Calculated properties

We ran r2SCAN+rVV10 on a Cl atom (bonded to In; one of 3 alike) of intact adsorbed InCl3 on (101) face of alpha-cristobalite SiO$_{2}$ with 2.4 O-bound trimethylsilyl groups and 2.4 OH groups per square nanometre (surface concentration Γ = 0.61 nm⁻²) (remark: one of several forms of this termination) and found that its bond length Cl-In is 2.32 Å and its height above the adsorbate-free surface's top heavy atom is -0.2 Å.